Relaxed structures from a DFT study of interstitial H near the interface of SiO2 on 4H-SiC(1-100)

They can include metastable forms and reference structures, such as a clean host or a free molecule. Learned potentials proposed many of the starting structures, and made any amorphous part.

A periodic cell (C80H5O69Si112, charge +1), relaxed in r2SCAN:
266
Lattice="12.3112 0 0 0 10.0772 0 -0.1149 0.7693 25.09" pbc="T T T"
Si 7.635 5.166 0.2
Si 4.535 5.275 0.182
C 7.766 7.072 0.194
C 1.497 7.184 0.241
C 4.608 7.192 0.168
H 3.035 10.032 0.173
Si 1.487 5.291 0.312
Si 10.758 5.146 0.351
C 10.75 7.039 0.368
Si 6.104 2.691 1.14
Si 3.035 2.782 1.124
C 9.162 4.543 1.128
C 6.084 4.577 1.051
Si 3.056 7.765 1.145
Si 6.171 7.774 1.062
Si 9.19 2.697 1.226
Si 12.301 2.653 1.158
C -0.004 4.539 1.17
C 3.041 4.677 1.183
Si 9.22 7.762 1.195
Si 12.287 7.763 1.188
C 3.049 9.632 1.197
C 12.239 9.641 1.19
C 6.175 9.656 1.155
C 9.195 9.656 1.17
Si 1.504 0.198 2.044
Si 4.597 0.207 2.025
C 1.534 2.09 2.028
C 4.559 2.103 2.002
Si 7.671 0.193 2.093
Si 10.729 0.189 2.096
C 7.639 2.088 2.067
C 10.748 2.083 2.068
Si 6.116 5.218 2.881
Si 9.187 5.214 2.92
C 3.058 7.139 2.922
C 6.155 7.118 2.853
C 9.211 7.111 2.941
C 12.29 7.104 2.942
Si 12.289 5.203 2.95
Si 3.05 5.251 2.951
Si 1.518 2.708 3.818
Si 4.577 2.711 3.802
Si 7.656 2.708 3.833
Si 10.746 2.705 3.836
C 1.516 4.598 3.841
C 4.591 4.602 3.805
C 7.65 4.596 3.801
C 10.733 4.593 3.815
Si 1.516 7.749 3.83
Si 7.67 7.738 3.814
Si 10.752 7.735 3.838
Si 4.607 7.755 3.788
C 1.504 9.637 3.82
C 4.601 9.643 3.803
C 7.673 9.626 3.844
C 10.739 9.623 3.85
Si 3.051 0.186 4.701
Si 6.128 0.189 4.711
Si 9.207 0.184 4.737
Si 12.283 0.187 4.724
C 3.049 2.082 4.699
C 6.117 2.082 4.692
C 9.204 2.081 4.717
C 12.285 2.084 4.709
Si 1.508 5.228 5.619
Si 4.592 5.228 5.587
Si 7.662 5.227 5.59
Si 10.739 5.227 5.6
C 1.513 7.122 5.609
C 4.601 7.125 5.572
C 7.67 7.12 5.589
C 10.748 7.117 5.608
Si 3.045 2.707 6.475
Si 6.126 2.705 6.464
Si 9.211 2.707 6.496
Si 12.278 2.708 6.487
C 3.055 4.597 6.495
C 6.123 4.593 6.466
C 9.206 4.596 6.484
C 12.27 4.598 6.498
Si -0.03 7.744 6.505
Si 3.06 7.744 6.485
Si 6.136 7.746 6.476
Si 9.209 7.745 6.494
C -0.03 9.632 6.498
C 3.049 9.632 6.479
C 6.133 9.634 6.481
C 9.214 9.633 6.505
C 4.59 2.079 7.33
C 1.498 2.081 7.36
C 7.665 2.081 7.357
C 10.751 2.089 7.399
Si 1.508 10.264 7.378
Si 4.59 10.261 7.358
Si 7.672 10.265 7.376
Si 10.751 10.268 7.399
Si 6.123 5.225 8.238
C 6.145 7.117 8.246
Si 3.055 5.224 8.285
Si 9.209 5.229 8.267
Si 12.263 5.227 8.285
C -0.037 7.12 8.29
C 3.062 7.118 8.271
C 9.211 7.122 8.27
Si 1.488 2.698 9.132
Si 4.594 2.705 9.086
Si 7.664 2.708 9.128
C 7.657 4.596 9.102
Si 4.622 7.733 9.146
C 4.596 9.617 9.126
C 7.68 9.634 9.149
Si 10.752 2.714 9.191
C 1.491 4.589 9.153
C 4.609 4.594 9.171
C 10.729 4.606 9.214
Si 1.514 7.744 9.157
Si 7.676 7.749 9.156
Si 10.731 7.749 9.188
C 1.501 9.63 9.158
C 10.756 9.638 9.179
C 3.053 2.047 9.918
C 6.111 2.071 9.966
C 9.196 2.08 10.028
Si 3.06 10.227 10.013
Si 6.129 10.264 10.001
C -0.015 2.099 10.114
Si -0.024 10.272 10.087
Si 9.216 10.274 10.052
Si 1.485 5.235 10.921
Si 7.649 5.235 10.851
C 1.519 7.126 10.937
C 4.663 7.113 10.933
C 7.681 7.133 10.943
Si 4.649 5.22 10.986
Si 10.72 5.258 11.023
C 10.712 7.151 11
Si 3.036 2.699 11.616
Si 6.068 2.676 11.719
Si 9.21 2.686 11.801
C 3.035 4.587 11.751
C 9.123 4.562 11.781
Si 3.11 7.696 11.781
Si -0.029 7.764 11.815
Si 6.171 7.8 11.835
C 3.072 9.568 11.8
C 6.137 9.674 11.771
C 9.218 9.693 11.845
Si -0.015 2.754 11.933
C -0.044 4.65 11.933
C 6.208 4.551 11.866
Si 9.176 7.815 11.881
C -0.022 9.627 11.886
C 4.516 2.088 12.595
C 7.604 2.116 12.641
C 1.612 2.049 12.655
C 10.735 2.087 12.724
Si 1.565 10.222 12.689
Si 4.59 10.275 12.658
Si 7.647 10.329 12.681
Si 10.758 10.292 12.791
O 8.702 4.944 13.155
O 3.283 6.925 13.239
O 12.244 7.107 13.321
Si 7.158 4.448 13.527
Si 2.993 5.332 13.456
O 6.377 7.49 13.469
O 8.972 7.561 13.52
Si 0.087 5.508 13.615
H 10.664 2.479 13.748
O 7.309 2.836 13.896
O 2.125 2.517 13.959
Si 3.768 2.772 14.125
H 4.622 9.819 14.064
O 1.565 5.244 14.204
O 1.702 9.712 14.224
O 7.605 9.718 14.201
O 4.01 4.4 14.334
Si 7.649 8.089 14.333
O 10.805 9.82 14.369
O 11.385 5.091 14.805
O 6.672 5.125 14.883
O 4.206 2.071 15.492
O 2.777 7.737 15.743
Si 1.74 8.993 15.661
O 7.643 7.814 15.941
Si 11.181 9.426 15.892
O 0.216 8.515 15.978
Si 11.34 4.706 16.369
Si 6.112 5.157 16.39
O 11.005 3.125 16.494
O 5.079 6.411 16.465
O 9.934 8.736 16.644
O 11.531 0.64 16.783
Si 3.981 7.524 16.816
O 2.263 10.094 16.751
Si 4.197 2.841 16.913
O 5.493 3.78 16.973
O 2.96 3.87 17.077
O 0.452 4.954 17.145
O 10.126 5.495 17.08
O 4.614 9.025 17.097
Si 8.496 8.335 17.238
O 7.412 5.27 17.31
Si 11.709 2.049 17.472
O 0.941 2.448 17.732
Si 3.574 10.157 17.707
Si 1.545 3.951 17.83
O 4.164 1.575 17.938
Si 8.809 5.547 18.01
O 7.721 9.6 18.027
O 3.247 7.095 18.21
O 8.669 7.154 18.367
O 11.039 2.111 18.942
O 8.943 4.387 19.164
O 3.177 9.597 19.187
O 1.844 4.362 19.365
Si 8.136 10.287 19.43
Si 3.316 8.02 19.529
O 9.647 9.785 19.601
O 7.942 1.806 19.783
O 4.849 7.804 20.08
Si 8.635 3.287 20.328
O 11.723 8.146 20.35
Si 11.331 2.154 20.534
O 2.123 7.592 20.5
O 7.058 9.411 20.666
Si 10.721 9.364 20.755
Si 1.248 4.341 20.864
O 0.254 3.069 20.996
O 9.955 2.791 21.114
O 0.409 5.726 21.065
Si 0.637 7.328 21.086
Si 6.028 7.923 21.125
O 11.565 10.711 21.061
O 6.943 6.624 21.223
O 7.82 4.164 21.449
H 7.182 9.872 21.521
O 2.474 4.154 21.936
O 9.662 8.977 21.915
Si 7.841 5.62 22.186
O 9.257 6.433 22.321
O 0.624 7.898 22.581
O 5.462 8.287 22.553
Si 9.392 7.892 23.065
O 2.936 8.972 23.116
Si 2.759 4.512 23.492
O 7.331 5.465 23.715
Si 1.404 8.795 23.659
Si 4.453 8.923 23.655
O 0.767 10.307 23.68
O 5.01 10.47 23.701
O 7.653 0.891 23.821
O 4.109 5.429 23.75
O 10.496 0.874 23.878
O 1.471 5.426 23.897
O 7.996 8.23 23.872
H 10.694 5.505 24.027
O 10.66 8.138 24.036
Si 11.986 1.042 24.566
Si 6.182 1.115 24.56
Si 9.076 1.208 24.598
O 2.873 3.263 24.562
O 5.971 2.722 24.742
O -0.092 2.661 24.762
O 9.068 2.828 24.808

A periodic cell (C80H5O69Si112, charge +1), relaxed in r2SCAN:
266
Lattice="12.3112 0 0 0 10.0772 0 -0.1149 0.7693 25.09" pbc="T T T"
Si 7.642 5.138 0.185
Si 4.545 5.271 0.167
C 7.766 7.057 0.234
C 1.523 7.186 0.217
C 4.634 7.193 0.151
H 3.055 10.038 0.167
Si 10.774 5.142 0.339
Si 1.504 5.293 0.302
C 10.757 7.036 0.368
C 6.094 4.576 1.044
Si 0.008 2.652 1.145
Si 6.117 2.691 1.139
Si 3.048 2.784 1.112
C 9.174 4.539 1.111
Si 3.073 7.768 1.131
Si 6.161 7.783 1.086
Si 9.207 2.692 1.217
C 0.01 4.54 1.159
C 3.056 4.679 1.175
Si 0 7.767 1.163
Si 9.247 7.771 1.205
C 3.066 9.634 1.189
C 12.26 9.642 1.175
C 6.188 9.659 1.156
C 9.216 9.655 1.167
Si 1.521 0.199 2.036
Si 4.608 0.209 2.025
C 1.55 2.091 2.019
C 4.572 2.104 1.996
Si 7.688 0.194 2.09
Si 10.752 0.19 2.088
C 7.656 2.088 2.06
C 10.765 2.083 2.057
Si -0.01 5.203 2.94
Si 6.127 5.216 2.878
Si 9.198 5.21 2.912
Si 3.063 5.252 2.943
C -0.009 7.105 2.92
C 3.071 7.141 2.909
C 6.164 7.117 2.856
C 9.216 7.109 2.936
Si 1.531 2.709 3.81
Si 4.588 2.712 3.797
Si 7.671 2.706 3.828
Si 10.761 2.705 3.828
C 1.528 4.599 3.83
C 4.602 4.602 3.798
C 7.662 4.595 3.792
C 10.745 4.594 3.803
Si 7.68 7.74 3.817
Si 10.767 7.736 3.828
Si 1.528 7.751 3.818
Si 4.613 7.757 3.788
C 1.518 9.638 3.811
C 4.612 9.644 3.799
C 7.687 9.626 3.839
C 10.755 9.623 3.84
Si -0.013 0.187 4.718
Si 3.063 0.188 4.697
Si 6.141 0.19 4.708
Si 9.223 0.184 4.731
C -0.012 2.085 4.7
C 3.061 2.083 4.692
C 6.13 2.083 4.684
C 9.219 2.082 4.708
Si 1.52 5.228 5.611
Si 4.603 5.229 5.582
Si 7.674 5.227 5.585
Si 10.752 5.226 5.591
C 1.525 7.123 5.596
C 4.612 7.125 5.566
C 7.682 7.119 5.584
C 10.76 7.118 5.595
Si -0.021 2.709 6.481
Si 3.057 2.707 6.47
Si 6.139 2.706 6.459
Si 9.224 2.707 6.489
C -0.029 4.598 6.489
C 3.066 4.598 6.487
C 6.135 4.594 6.458
C 9.219 4.597 6.474
Si -0.017 7.745 6.497
Si 3.07 7.745 6.479
Si 6.147 7.747 6.472
Si 9.223 7.746 6.487
C -0.016 9.633 6.489
C 3.061 9.633 6.472
C 6.146 9.634 6.474
C 9.228 9.633 6.496
C 4.602 2.08 7.322
C 7.678 2.082 7.348
C 1.51 2.082 7.353
C 10.764 2.09 7.39
Si 1.52 10.265 7.373
Si 4.603 10.262 7.353
Si 7.686 10.265 7.37
Si 10.765 10.268 7.394
Si 6.135 5.226 8.232
C 6.157 7.118 8.238
Si -0.036 5.228 8.279
Si 3.066 5.224 8.279
Si 9.222 5.23 8.26
C -0.025 7.121 8.279
C 3.074 7.119 8.263
C 9.225 7.123 8.26
Si 1.5 2.7 9.127
Si 4.606 2.706 9.08
Si 7.677 2.709 9.122
C 1.502 4.59 9.145
C 7.669 4.596 9.092
Si 4.633 7.733 9.14
Si 7.689 7.75 9.148
C 4.609 9.617 9.118
C 7.694 9.635 9.14
Si 10.765 2.715 9.185
C 4.62 4.595 9.163
C 10.741 4.607 9.205
Si 1.526 7.745 9.151
Si 10.744 7.75 9.181
C 1.514 9.632 9.151
C 10.77 9.639 9.171
C 3.065 2.049 9.912
C 6.122 2.071 9.957
C 9.209 2.081 10.019
Si 3.073 10.229 10.008
Si 6.141 10.265 9.993
Si 9.23 10.275 10.046
C -0.002 2.1 10.106
Si -0.01 10.273 10.084
Si 7.66 5.236 10.842
Si 1.496 5.237 10.917
C 1.531 7.128 10.928
C 4.675 7.113 10.926
C 7.694 7.134 10.93
Si 4.66 5.22 10.981
Si 10.732 5.259 11.016
C 10.726 7.152 10.988
Si 3.048 2.7 11.613
Si 6.079 2.676 11.713
C 3.046 4.589 11.745
Si 9.222 2.687 11.794
C 9.134 4.563 11.772
Si 3.122 7.698 11.776
Si -0.017 7.766 11.808
Si 6.185 7.801 11.825
C 3.087 9.569 11.792
C 6.151 9.675 11.76
C 9.234 9.694 11.835
Si -0.003 2.755 11.928
C 6.219 4.55 11.854
C -0.033 4.651 11.925
Si 9.189 7.817 11.87
C -0.007 9.628 11.881
C 4.528 2.09 12.592
C 7.616 2.116 12.631
C 1.623 2.048 12.651
C 10.746 2.088 12.716
Si 1.581 10.22 12.689
Si 4.604 10.276 12.653
Si 7.661 10.328 12.673
Si 10.774 10.293 12.789
O 8.71 4.944 13.144
O 3.29 6.93 13.234
O -0.059 7.109 13.311
Si 7.167 4.448 13.518
Si 3 5.336 13.454
O 6.392 7.488 13.453
O 8.987 7.558 13.502
Si 0.092 5.51 13.611
H 10.676 2.48 13.741
O 7.319 2.836 13.884
O 2.133 2.521 13.952
Si 3.777 2.774 14.126
H 4.639 9.817 14.057
O 1.571 5.247 14.197
O 1.739 9.701 14.218
O 7.621 9.713 14.188
O 4.015 4.403 14.329
Si 7.665 8.082 14.324
O 10.833 9.828 14.364
O 11.384 5.095 14.794
O 6.661 5.126 14.861
O 4.207 2.078 15.495
Si 1.769 8.996 15.667
O 2.797 7.734 15.779
O 7.658 7.795 15.918
Si 11.195 9.411 15.89
O 0.244 8.522 15.969
O 11.021 3.103 16.448
Si 11.34 4.69 16.356
Si 6.12 5.164 16.376
O 5.097 6.421 16.456
O 9.962 8.672 16.6
O 2.289 10.107 16.745
O 11.514 0.616 16.808
Si 4.013 7.535 16.845
Si 4.204 2.848 16.918
O 5.494 3.792 16.961
O 2.962 3.87 17.096
O 0.455 4.939 17.125
O 10.134 5.465 17.088
O 4.639 9.04 17.107
Si 8.508 8.344 17.217
O 7.428 5.266 17.275
Si 11.701 2.041 17.46
O 0.939 2.43 17.714
Si 3.594 10.166 17.714
Si 1.534 3.936 17.826
O 4.18 1.585 17.943
O 7.762 9.635 17.927
Si 8.808 5.542 18.006
O 3.331 7.102 18.262
O 8.674 7.152 18.346
O 11.03 2.159 18.925
O 8.905 4.381 19.161
O 3.183 9.613 19.189
O 1.794 4.351 19.368
Si 8.012 10.217 19.444
Si 3.304 8.044 19.574
O 9.584 9.807 19.581
O 7.88 1.789 19.746
Si 8.561 3.24 20.288
O 4.724 7.831 20.329
O 2.03 7.626 20.441
O 11.651 8.139 20.351
O 7.011 9.317 20.437
Si 11.279 2.17 20.522
Si 10.665 9.391 20.696
Si 1.202 4.341 20.867
O 0.196 3.082 21.024
Si 6.121 8.085 21.049
O 11.532 10.718 21.028
O 9.891 2.778 21.097
O 0.373 5.732 21.08
Si 0.581 7.338 21.068
O 6.934 6.686 21.227
O 7.757 4.156 21.416
O 2.445 4.15 21.928
O 9.641 8.989 21.897
Si 7.783 5.614 22.126
O 9.234 6.403 22.304
O 0.604 7.914 22.573
O 5.711 8.391 22.634
Si 9.426 7.858 22.972
O 2.991 8.91 23.059
H 7.055 8.346 23.339
Si 2.759 4.511 23.473
Si 1.445 8.788 23.622
Si 4.501 8.937 23.633
O 4.111 5.43 23.737
O 7.316 5.502 23.689
O 0.82 10.308 23.673
O 4.972 10.506 23.737
O 7.942 8.235 23.842
O 7.663 0.867 23.857
O 10.522 0.869 23.876
O 1.476 5.429 23.89
H 10.713 5.523 24.009
O 10.567 8.156 24.046
Si 12.019 1.042 24.547
Si 6.187 1.128 24.559
Si 9.098 1.207 24.59
O 2.883 3.267 24.552
O -0.068 2.661 24.749
O 5.991 2.735 24.738
O 9.087 2.827 24.797

A periodic cell (C80H5O69Si112, charge -1), relaxed in r2SCAN:
266
Lattice="12.3112 0 0 0 10.0772 0 -0.1149 0.7693 25.09" pbc="T T T"
Si 7.633 5.14 0.195
Si 4.537 5.287 0.178
C 7.734 7.05 0.193
C 1.494 7.192 0.233
C 4.607 7.199 0.152
H 3.042 10.042 0.191
Si 10.746 5.13 0.341
Si 1.482 5.305 0.315
C 10.749 7.025 0.351
Si 3.035 2.792 1.137
C 9.16 4.498 1.114
C 6.072 4.577 1.065
Si 3.059 7.773 1.127
Si 6.163 7.781 1.052
Si 9.213 7.789 1.144
Si 9.187 2.627 1.154
Si 0.007 2.672 1.178
Si 6.09 2.699 1.153
C -0.001 4.551 1.182
C 3.039 4.687 1.189
Si 12.279 7.777 1.165
C 3.047 9.64 1.213
C 6.165 9.665 1.167
C 9.202 9.664 1.233
C 12.249 9.658 1.189
Si 4.6 0.209 2.031
C 4.549 2.108 2.029
Si 1.502 0.204 2.05
Si 7.676 0.198 2.083
Si 10.726 0.197 2.087
C 1.544 2.099 2.058
C 7.631 2.088 2.066
C 10.757 2.086 2.062
Si 6.112 5.224 2.874
Si 9.184 5.2 2.89
Si 12.285 5.215 2.944
Si 3.048 5.26 2.95
C 3.055 7.147 2.921
C 6.144 7.124 2.858
C 9.206 7.099 2.914
C 12.289 7.115 2.936
Si 1.519 2.716 3.828
Si 4.573 2.716 3.808
Si 7.656 2.709 3.815
Si 10.744 2.708 3.817
C 1.514 4.607 3.848
C 4.587 4.608 3.813
C 7.647 4.597 3.799
C 10.731 4.595 3.814
Si 7.672 7.738 3.793
Si 10.741 7.737 3.814
Si 1.512 7.757 3.82
Si 4.606 7.76 3.783
C 1.504 9.643 3.833
C 4.596 9.647 3.817
C 7.667 9.626 3.851
C 10.745 9.626 3.856
Si 3.05 0.192 4.704
Si 6.13 0.19 4.708
Si 9.206 0.185 4.723
Si 12.28 0.189 4.722
C 3.047 2.088 4.717
C 6.117 2.086 4.697
C 9.204 2.084 4.714
C 12.282 2.088 4.715
Si 1.506 5.234 5.616
Si 4.59 5.234 5.584
Si 7.662 5.231 5.576
Si 10.736 5.23 5.587
C 1.512 7.128 5.61
C 4.598 7.13 5.578
C 7.67 7.122 5.584
C 10.745 7.121 5.601
Si 3.043 2.712 6.479
Si 6.127 2.709 6.458
Si 9.209 2.71 6.484
Si 12.274 2.713 6.482
C 3.053 4.603 6.502
C 6.122 4.598 6.467
C 9.205 4.599 6.482
C 12.267 4.603 6.5
Si 3.058 7.749 6.482
Si 9.208 7.749 6.482
Si 12.277 7.749 6.496
Si 6.137 7.751 6.468
C -0.03 9.636 6.504
C 3.047 9.637 6.488
C 6.131 9.638 6.487
C 9.213 9.637 6.504
C 4.59 2.084 7.336
C 1.495 2.087 7.366
C 7.666 2.085 7.358
C 10.749 2.094 7.401
Si 1.505 10.268 7.377
Si 4.59 10.265 7.357
Si 7.673 10.268 7.37
Si 10.75 10.271 7.394
Si 6.124 5.23 8.232
C 6.145 7.123 8.246
Si 3.054 5.229 8.283
Si 9.208 5.233 8.259
Si 12.26 5.232 8.28
C -0.039 7.125 8.289
C 3.061 7.124 8.275
C 9.211 7.127 8.268
Si 1.486 2.704 9.131
Si 4.594 2.711 9.084
Si 7.664 2.713 9.123
C 7.656 4.601 9.102
Si 4.623 7.738 9.143
C 4.596 9.622 9.129
C 7.681 9.639 9.15
Si 10.75 2.719 9.186
C 1.488 4.595 9.155
C 4.609 4.6 9.173
C 10.726 4.611 9.214
Si 1.512 7.749 9.154
Si 7.676 7.754 9.151
Si 10.73 7.754 9.183
C 1.501 9.636 9.162
C 10.755 9.644 9.18
C 3.052 2.054 9.921
C 6.111 2.076 9.967
C 9.196 2.085 10.028
Si 3.06 10.233 10.012
Si 6.129 10.269 9.998
C -0.016 2.104 10.115
Si -0.025 10.277 10.087
Si 9.216 10.279 10.05
Si 7.648 5.24 10.847
Si 1.483 5.242 10.92
C 1.518 7.133 10.937
C 4.665 7.119 10.934
C 7.681 7.139 10.941
Si 4.648 5.226 10.983
Si 10.718 5.264 11.02
C 10.712 7.157 10.998
Si 3.036 2.705 11.617
Si 6.068 2.682 11.718
Si 9.209 2.692 11.798
C 3.034 4.594 11.75
C 9.121 4.568 11.78
Si 3.11 7.703 11.778
Si -0.031 7.77 11.814
Si 6.175 7.807 11.836
C 3.074 9.575 11.8
C 6.138 9.681 11.769
C 9.221 9.7 11.844
Si -0.016 2.76 11.931
C 6.207 4.555 11.864
C -0.046 4.656 11.933
Si 9.176 7.822 11.88
C -0.02 9.633 11.888
C 4.515 2.096 12.598
C 7.604 2.122 12.638
C 1.611 2.055 12.654
C 10.733 2.094 12.723
Si 1.567 10.227 12.693
Si 4.591 10.281 12.658
Si 7.649 10.333 12.679
Si 10.761 10.297 12.798
O 8.699 4.949 13.154
O 3.281 6.932 13.235
O 12.239 7.112 13.318
Si 7.154 4.454 13.528
Si 2.989 5.341 13.455
O 6.384 7.499 13.467
O 8.975 7.567 13.514
Si 0.08 5.513 13.619
H 10.665 2.485 13.748
O 7.309 2.841 13.892
O 2.121 2.527 13.957
Si 3.765 2.78 14.132
H 4.626 9.826 14.064
O 1.562 5.253 14.2
O 1.721 9.724 14.225
O 7.61 9.725 14.196
O 4.004 4.409 14.33
Si 7.656 8.094 14.344
O 10.824 9.835 14.372
O 11.381 5.096 14.806
O 6.65 5.129 14.871
O 4.198 2.084 15.498
O 2.795 7.748 15.741
Si 1.76 9.005 15.669
O 7.65 7.815 15.937
Si 11.187 9.416 15.901
O 0.235 8.523 15.965
O 11.025 3.1 16.45
Si 11.333 4.689 16.372
Si 6.112 5.171 16.393
O 5.077 6.42 16.456
O 9.954 8.674 16.601
O 11.518 0.621 16.808
Si 3.988 7.536 16.835
O 2.279 10.106 16.753
Si 4.195 2.849 16.927
O 5.488 3.791 16.962
O 2.958 3.878 17.097
O 0.449 4.939 17.138
O 10.12 5.462 17.086
O 4.622 9.038 17.094
Si 8.505 8.358 17.25
O 7.421 5.28 17.283
Si 11.704 2.044 17.475
O 0.948 2.432 17.698
Si 3.584 10.156 17.73
Si 1.534 3.939 17.843
O 4.166 1.582 17.943
Si 8.803 5.538 18.03
O 7.776 9.649 17.956
O 3.249 7.111 18.215
O 8.68 7.15 18.352
O 11.05 2.176 18.934
O 8.91 4.36 19.151
O 3.178 9.596 19.195
O 1.807 4.343 19.379
Si 8.037 10.212 19.5
Si 3.341 8.016 19.566
O 9.617 9.807 19.579
O 7.903 1.795 19.786
O 4.834 7.784 20.12
Si 8.572 3.26 20.34
O 11.714 8.158 20.303
Si 11.296 2.162 20.542
O 2.097 7.593 20.475
O 7.037 9.308 20.458
Si 10.69 9.373 20.715
Si 1.212 4.349 20.887
O 0.214 3.086 21.024
O 11.574 10.711 21.003
O 9.919 2.784 21.107
O 0.396 5.746 21.073
Si 0.612 7.356 21.07
Si 6.116 8.075 21.069
O 6.892 6.665 21.265
O 7.81 4.212 21.435
O 2.449 4.153 21.948
O 9.686 8.987 21.895
Si 7.822 5.679 22.193
O 9.223 6.507 22.341
O 5.468 8.42 22.496
O 0.606 7.954 22.555
Si 9.321 8.004 23.111
O 2.937 8.922 23.09
Si 2.752 4.516 23.501
Si 1.414 8.81 23.644
Si 4.463 8.95 23.616
O 7.332 5.395 23.733
O 0.862 10.349 23.714
O 7.541 0.95 23.818
O 10.635 1.035 23.832
O 4.101 5.429 23.756
O 7.808 8.001 23.828
O 4.881 10.525 23.784
O 1.467 5.436 23.904
H 10.702 5.442 24.035
O 10.699 7.992 24.003
H 9.164 9.565 24.076
Si 9.091 0.968 24.497
Si 12.055 1.105 24.561
Si 6.128 1.15 24.557
O 2.87 3.274 24.579
O 0.03 2.713 24.791
O 9.057 2.675 24.804
O 5.882 2.755 24.767
